Calculated properties

N$_{2}$H$_{9}$InP$_{2}$O$_{8}$ (Fdd2) by DFT-r2SCAN → In quadrupolar coupling magnitude 78.9 MHz, highest In NQR frequency 13.1 MHz, electric field gradient V$_{zz}$ at P 1.64 ×10²¹ V/m², EFG asymmetry parameter η at the P site 0.75